Simulation summary

Formula; Symmetry; Functional; Energy of formation [eV per atom]
TiSnO4; P21/c; MACE-MPA-0 (machine-learned potential); -2.35